Calculated properties

cubic ordered Al0.75Ga0.25As (P-43m) by HSEsol (remark: doubtful: it includes the strain energy of another functional's geometry) => energy relative to the composition-weighted average of AlAs and GaAs in their F-43m forms 2.314 meV/atom
CuAu-ordered Al0.5Ga0.5As by GFN1-xTB (tight binding) => energy relative to the composition-weighted average of AlAs and GaAs in their F-43m forms -30.20 meV/atom